Computed values

Mg7Li (space group P-6m2) / r2SCAN+rVV10 / D(E) averaged from about 0.4 eV below to about 0.4 eV above E_F: 0.344 states/eV per atom
monoclinic IrRh2Al3(001) surface (space group C2/m), film 6.3 angstroms in thickness / DFT (PBEsol) / workfunction: 5.0 eV
LiAgCl2 (space group P3m1), neutral Li vacancy, 36-atom cell, from the pure elements / DFT (PBE) / ΔE_f: 3.7 eV
kesterite Cu2ZnSnS4, Li replacing Zn (LiZn), substitution level 1/4 / MACE-MPA-0 (machine-learned potential) / substitution energy E_sub: -0.7 eV
Si2N2O (space group Cmc21), (110) surface, 18.9 Å film / RPBE / EA: 2.9 eV
tetragonal CdPbSSe (space group I-4m2) / DFT (r2SCAN) / conduction-band effective mass: 0.25 m₀
triclinic PtPdSe2S2 (space group P-1), neutral antisite Se on the S sublattice (SeS) (next to 2 Pd and 1 S), calculated in a cell of 24 atoms / rev-vdW-DF2 / average nearest-neighbor outward relaxation at the defect site: 0.052 Å / maximum change in position of a host atom: 0.091 Å
HfSn3S8, ultrathin sheet / DFT (PBEsol) / EA: 5.8 eV